Calculated properties

Q: What does ωB97M-V/SMD//B3LYP-D4 give for hydrolysis of the Ti–O bond in the TiO₂ cluster model Ti(OH)₃-OTi(OH)₃ by H2O in aqueous solution (hydrolyzed in pure water, 2 more waters included explicitly) (remark: this method missed its lab check; the change with temperature is unreliable; the metal has fewer neighbors than in many solids, so may react far more easily than its film; the metal may hold too few waters; ωB97M-V's barriers on metals are below measured ones; forms with a further bridge, which can be much lower, were left out)?
A: The ΔG‡(80 °C, largest rise from reactants or any earlier minimum) is 51.3 kJ mol⁻¹, the log10 k (Eyring, per bond, k in s⁻¹, 80 °C, pure water) is 5.3, the ΔG‡(160 °C, largest rise from reactants or any earlier minimum) is 66.4 kJ mol⁻¹ and the log10 k (Eyring, per bond, k in s⁻¹, 160 °C, pure water) is 5.0.

Q: What does ωB97M-V/SMD//B3LYP-D4 give for the wet-etch step in which H₃PO₄ in water breaks the Si-N bond of the SiCN cluster model Si(OH)₃-N(CH₃)SiH₃ (plus 3 explicit H2O, etchant conc. 1 M, proceeding associatively) (remark: this method missed its lab check; the change with temperature is unreliable; ωB97M-V's Si-N barriers are far below those from measured etch rates)?
A: The ΔG‡(80 °C, largest rise from reactants or any earlier minimum) is 44.0 kJ mol⁻¹, the log10 of the per-bond transition state theory rate in s⁻¹ at 80 °C in 1 M etchant is 6.4, the ΔG‡(160 °C, largest rise from reactants or any earlier minimum) is 62.2 kJ mol⁻¹ and the log10 of the per-bond transition state theory rate in s⁻¹ at 160 °C in 1 M etchant is 5.5.